Simulation summary

The reaction O-H* + SiMe3(NMe2) → O-SiMe3* + HNMe2 (first ligand exchange) on α-cristobalite SiO2(101) with 4.9 single silanols per nm² (1.63 nm² cell) was studied in rev-vdW-DF2//r2SCAN+rVV10 (remark: not checked against measurements), where its precursor-state adsorption energy before reaction (negative = bound) equals -0.97 eV, its energy change on going from the separated reactants to the separated products equals -0.89 eV, its reaction energy to the adsorbed product state, referenced to the separated reactants, before desorption equals -1.67 eV and its product desorption energy equals 0.78 eV.
Within rev-vdW-DF2//r2SCAN+rVV10, the etch step (*Si)3SiH + CF3(g) → (*Si)3Si• + CHF3(g) (CF3• taking H) on slab of Si(111) whose top-layer atoms are each capped with one H (lateral cell size: 1.15 nm²) (remark: not checked against measurements) is found to have an adsorption energy of the pre-reaction complex (negative if exothermic) of -0.16 eV, a ΣE(isolated products) − ΣE(isolated reactants) of -1.20 eV, an E(adsorbed products) − E(separated reactants) of -1.35 eV and a desorption energy of the gas-phase product of 0.15 eV.